DFT results

crystal, symmetry, theory, remark, enthalpy of formation [eV per atom], expt.
Sr2Pd3CdBi4, P-4m2, optB86b-vdW, doubtful: it includes the strain energy of another functional's geometry, -0.52, -
corundum-type Ga2O3, -, DFT-PBEsol, -, -1.96, Ga2O3 (C2/m): formation enthalpy = -1091 kJ/mol
Pd5Bi, Cmme, DFT-PBEsol, -, -0.19, -
SrPt2PbGe, P4/nmm, DFT-r2SCAN, -, -0.74, -
Si2S3, P-31m, TM, doubtful: it includes the strain energy of another functional's geometry, -0.42, -
Co3Ru, P-6m2, DFT-r2SCAN, doubtful: it includes the strain energy of another functional's geometry, 0.16, -
α-FeSi2, -, RPA@PBEsol, doubtful: it includes the strain energy of another functional's geometry, -0.25, formation enthalpy = -77.8 kJ/mol (tetragonal)
Mn2FeSn, P4/mmm, MACE-MPA-0 (machine-learned potential), -, 0.10, -